First-principles data

loss of one H atom from adsorbed H$_2$O$_2$ to the Ir(111) surface, leaving OOH* and H*, at a PF$_3$ precoverage of 2.9 per nm², slab cell with a surface area of 1.03 nm² by harmonic transition-state theory on rev-vdW-DF2 (remark: this method missed its lab check on clean surfaces' barriers; any barrier to entering the layer is left out; may be too fast, as any rise to the separated fragments isn't counted; a reactant or product has no intact minimum; further bonds break past the saddle) => base-10 logarithm of the reaction probability per incident gas molecule at 300 °C, if not blocked by the layer -1.6
surface reaction BH$_2$N(C(CH$_3$)(NCH$_3$))(CH$_3$)(ads) → Me-amd(ads) + BH$_2$(ads) on Cu(111), Me-amd: N,N'-dimethylacetamidinate by harmonic transition-state theory on r2SCAN+rVV10//rev-vdW-DF2 (remark: the same calculation in rev-vdW-DF2 missed its lab check on barriers) => log10 of the reactive sticking probability at 300 °C -0.2
Cl transfer to the surface (WO$_2$Cl$_2$* → WO$_2$Cl* + Cl*) on the Si-terminated (112) slab of tetragonal WSi$_2$ with a preadsorbed O layer of 12.1 atoms nm⁻², slab cell with a surface area of 1.24 nm² by harmonic transition-state theory on RPBE//rev-vdW-DF2 (remark: the saddle has no imaginary mode on a rigid slab; the surface itself rearranges; the layer rearranges into a higher form than its reference, and a lower one may exist; may include a further rebuilding of the surface; may be too fast, as any rise to the separated fragments isn't counted) => base-10 logarithm of the reaction probability per incident gas molecule at 300 °C, if not blocked by the layer -26.7
reaction Ru(chd)(CO)3* → Ru(chd)(CO)2* + CO* on Al-terminated RuAl(100) precovered with 1.9 CH3CH(CH2)CH3 per nm², 1.61 nm² cell, chd: 1,3-cyclohexadiene by harmonic transition-state theory on optB88-vdW//rev-vdW-DF2 (remark: the same calculation in rev-vdW-DF2 missed its lab check on clean surfaces' barriers; any barrier to entering the layer is left out; DFT didn't follow the whole path; may be too fast, as any rise to the separated fragments isn't counted) => base-10 logarithm of the reaction probability per incident gas molecule at 300 °C, if not blocked by the layer 0.0